Task: estimate the MACE-MPA-0 (machine-learned potential) result for Cu1 Ir2 Mo1 [I4/mmm, tetragonal].
Answer: softest optical mode frequency at q = 0 (negative if unstable) 105.8 cm⁻¹

Task: estimate the SG4 result for Cd1 La2 Pt2 [C2/m, monoclinic].
Answer: cell volume per atom 23.2 Å3/atom

Q: What does HSEsol give for CaZr2TeO8 [Cmmm] (-1.5% biaxial strain in the (001) plane)?
A: The cell volume per atom is 12.2 Å3/atom.

Q: What does HSEsol give for C3 Si2 Ta1 [P3m1, trigonal] (+2% uniaxial strain along [0001]) (remark: without LO-TO splitting)?
A: The highest phonon wavenumber at q = 0 (without LO–TO splitting) is 795 cm⁻¹.

Q: What does DFT-PBEsol give for Cu1 La1 Y1 Zn1 [F-43m, cubic]?
A: The ρ is 6.515 g/cc, the nearest-neighbor distance averaged over all atoms is 3.091 angstrom, the lattice parameter a is 7.138 angstrom and the mean distance between the copper site and the 8 closest atoms is 3.091 angstrom.

Q: What does DFT-r2SCAN give for Ba1 Mn1 Sb1 Sn1 [Cmcm, orthorhombic]?
A: The softest optical mode frequency at q = 0 (negative if unstable) is 44.98 cm⁻¹.

Q: What does DFT-PBEsol give for N3 Ru1 W2 [R32, rhombohedral] (remark: without LO-TO splitting)?
A: The highest phonon wavenumber at q = 0 (without LO–TO splitting) is 602 cm⁻¹.

Q: What does mBEEF give for K2 Na1 P1 [F-43m, cubic]?
A: The heat of formation is -0.31 eV per atom.

Q: What does r2SCAN+rVV10 give for Ag1 Ni1 Y2 [Amm2, orthorhombic] (+6.75% shear strain between [001] and [100])?
A: The calculated band gap is 0.00 eV.

Q: What does MACE-MPA-0 (machine-learned potential) give for Al1 As1 Ca2 O6 [Fm-3m, cubic]?
A: The cell volume per atom is 10.5 Å3/atom.

Task: estimate the DFT-PBEsol result for Au1 Ba2 P1 [R-3m, rhombohedral].
Answer: bulk modulus K 30 GPa

Task: estimate the DFT-HSE06 result for Be2 Ge1 P4 Sn1 [I-4, tetragonal] (-1.5% biaxial strain in the (001) plane, other dimensions held).
Answer: nearest-neighbor distance averaged over all atoms 2.211 angstrom, smallest first-neighbour distance of beryllium 2.145 angstrom and maximum first-shell bond length around beryllium 2.169 angstrom

Q: What does DFT-PBEsol give for Au1 Nb2 Ta2 [C2/m, monoclinic]?
A: The bulk modulus K is 199 GPa.

Q: What does PBE0-1/3 give for AlBP2 [P3m1] (+1.5% uniaxial strain along [1-100])?
A: The calculated band gap is 2.32 eV.

Task: estimate the PET-MAD-S 1.6 (machine-learned potential) result for ordered Si0.125Ge0.875 [P3m1, trigonal].
Answer: heat of formation 0.01 eV per atom

Q: What does DFT-PBEsol give for Au1 Cu2 Pd2 [C2/m, monoclinic]?
A: The density of electronic states g(E) within roughly 0.4 eV on either side of the Fermi level is 0.467 states/eV per atom, the VRH shear modulus G is 46.63 GPa, the Young's modulus (Voigt–Reuss–Hill average) is 128.9 GPa, the isotropic Poisson ratio (VRH) is 0.383, the isotropic aggregate VP is 4.365 km/s and the transverse elastic wave velocity in the polycrystal is 1.903 km/s.